Simulation summary

TaMoS3Se (P3m1, trigonal)
functional: revTPSS
remark: doubtful: it includes the strain energy of another functional's geometry
E_f: -0.9 eV atom⁻¹

Ca2SiSe4 (Ama2, orthorhombic)
functional: PBEsol
hole effective mass (harmonic mean over directions): 1.072 m₀
G_H: 17.62 GPa
E_Hill: 45.41 GPa
maximum zone-centre vibrational frequency of the computational cell: 425.7 cm^-1
Poisson's ratio (Hill): 0.288
longitudinal sound speed in the polycrystalline material: 3.844 km s⁻¹

Sc3O (P6322, hexagonal)
functional: r²SCAN
E_f: -1.6 eV atom⁻¹

As2SSe2 (R-3m), -0.75% biaxial strain in the (0001) plane
functional: rev-vdW-DF2
volume: 22 Å³/atom

Ga2NP (R3m, rhombohedral), under uniaxial strain of +1% in the [1-100] direction
functional: WC
calculated bandgap energy: 0.0 eV

2H-WSe2 (P63/mmc), -1.5% uniaxial strain along [11-20]
functional: LDA
calculated bandgap energy: 0.9 eV
observed: unstrained WSe2 (2H, P63/mmc): band gap = 1.2 eV (bulk, indirect)

ordered In0.5Ga0.5N (R-3m, rhombohedral)
functional: r²SCAN
volume: 11 Å³/atom

Zn3CoN (P4/mmm)
functional: r2SCAN+rVV10
volume: 12 Å³/atom

PNO (Cc), +3% biaxial strain in the (001) plane, other dimensions held
functional: PBEsol
calculated bandgap energy: 4.9 eV

MgCd4TeS4 (Imm2, orthorhombic)
functional: PET-OMat-S (machine-learned potential)
G_H: 16.55 GPa
E_Hill: 44.61 GPa
maximum zone-centre vibrational frequency of the computational cell: 337.1 cm^-1
E_mix (ref. MgCd4Te5 and MgCd4S5, both Imm2): 35.72 meV/atom
Poisson's ratio (Hill): 0.347
longitudinal sound speed in the polycrystalline material: 4.003 km s⁻¹

GaBNAs (Amm2, orthorhombic)
functional: HSE06+D3(BJ)
calculated minimum vertical band gap: 2.664 eV

ordered Si0.25Ge0.75 (R3m, rhombohedral), (0001) biaxial strain, ε = -3%
functional: GFN1-xTB (tight binding)
volume: 23 Å³/atom

BeCu2SnTe4 (I-42m, tetragonal)
functional: PBEsol
DOS near E_F (about ±0.4 eV): 0.215 states/eV per atom

Ba2La2O2S3 (C2/m)
functional: PBEsol
remark: doubtful: it relaxed to a cell whose proportions differ from the given one's by over 8%
E_f: -2.6 eV atom⁻¹

NbMnRuIr (F-43m, cubic), (111) biaxial strain, ε = +0.5%
functional: PBEsol
min. optical phonon freq. at Γ (imag. as negative): 172.7 cm^-1

Zr3CuGa5 (P-62m)
functional: PET-OMat-S (machine-learned potential)
remark: without LO-TO splitting
ω_max(Γ): 222 cm^-1

TiAu4 (I4/m, tetragonal), +1.5% strain along [100], no Poisson relaxation
functional: PBEsol
DOS near E_F (about ±0.2 eV): 0.676 states/eV per atom
elastic strain energy: 2.489 meV/atom
σ_uniaxial (tensile > 0): 3.194 GPa

InPd5As (P4/mmm)
functional: r²SCAN
volume: 16 Å³/atom

Nb5Ir (Cmmm, orthorhombic), lattice fixed to that of V5Ir
functional: PBEsol
DOS near E_F (about ±0.2 eV): 0.586 states/eV per atom

MoZr2C3 (P3m1, trigonal)
functional: PET-OMat-S (machine-learned potential)
min. optical phonon freq. at Γ (imag. as negative): 74.75 cm^-1

ZrTiHf2O8 (C222, orthorhombic)
functional: r²SCAN
volumetric mass density: 6.427 g/cm³
mean distance to the closest neighbouring atom: 2.007 Å
lattice parameter along the a axis: 5.571 Å
unit-cell edge length b: 10.37 Å
c: 5.581 Å
average of the 6 shortest interatomic distances from the Hf site: 2.075 Å

lithium thioantimonate (Li3SbS4) (P-43m, cubic)
functional: HISS
calculated bandgap energy: 2.8 eV

MgTiPdIn (P4mm, tetragonal), lattice fixed to that of MgTiCuIn
functional: r²SCAN
resistivity ρ at 300 K: 43 micro-ohm cm

K3InBr4 (I4/mmm, tetragonal), (001) biaxial strain, ε = +1.2%
functional: GW (G0W0 from PBEsol)
calculated bandgap energy: 3.9 eV